Calculated properties

Crystal & Case & Functional & Einstein frequency along the stiffest axis (all other atoms fixed) [cm-1] & ν̃_E (intermediate-stiffness axis, all other atoms fixed) [cm-1] & Lowest vibrational wavenumber from the single-atom partial Hessian (all other atoms frozen) [cm-1] \\
\hline
cubic diamond (carbon) & germanium–oxygen defect pair (Ge_C–O_C), charge -2, Cs symmetry, atom: the defect's O, with 1 C and 1 Ge as neighbours & r2SCAN & 1335 & 697 & 324 \\